PBE0-D3(BJ)/SMD//B3LYP-D4 run on the aqueous cleavage of the Sn-O bond of SnF3-OSn(OH)3 (a cluster model of SnO2) by HCl, 3 further explicit waters, etchant at 1 mol/L, its parts already together, a path on which the metal first binds the new group (remark: this method missed its lab check; the metal has fewer neighbors than in many solids, so may react far more easily than its film; the metal may hold too few waters; ωB97M-V's barriers on metals are below measured ones; forms with a further bridge, which can be much lower, were left out) finished: largest free energy barrier at 25 °C measured from the reactants or any preceding minimum = 63.6 kJ/mol, decadic logarithm of the Eyring–Polanyi rate per bond in s⁻¹ at 25 °C with the pre-formed etchant complex at 1 mol dm⁻³ = 1.6
ωB97M-V/SMD//B3LYP-D4 run on the aqueous cleavage of the Si-Ge bond of SiH2-Ge on an edge of a ten-atom cage cut from silicon and capped with H, as on a (100) face, with Si elsewhere (a cluster model of SiGe) by water, 3 further explicit waters, in pure water, an alternative to the lowest path found, associative path (remark: this method missed its lab check; rough, as a constrained structure stands in for a saddle; a structure keeps a stray imaginary mode; ωB97M-V's barriers for Ge and SiGe are far above those from measured etch rates) finished: largest free energy barrier at 25 °C measured from the reactants or any preceding minimum = 102.4 kJ/mol
r²SCAN-D4/SMD//B3LYP-D4 run on aqueous oxidation of the Si-Si bond of SiH(OH)-SiH2 in the ring SiH(OH)(SiH2)3 (a cluster model of amorphous silicon) by H2O2, 3 additional explicit water molecules, 1 M etchant, single-step oxidation, alternative to the lowest pathway found (remark: this method missed its lab check) finished: largest free energy barrier at 25 °C measured from the reactants or any preceding minimum = 40.2 kJ/mol
PBE0-D3(BJ)/SMD//B3LYP-D4 run on aqueous-phase rupture of the Si-H bond of Si(OSiH3)2(SiH3)-H (Si native oxide cluster) by OH⁻ accompanied by N(CH3)4⁺, extra explicit H2O: 3, etchant: 1 mol/L, preassociated, mechanism: associative, path: alternative to lowest found (remark: this method missed its lab check) finished: largest free energy barrier at 25 °C measured from the reactants or any preceding minimum = 35.0 kJ/mol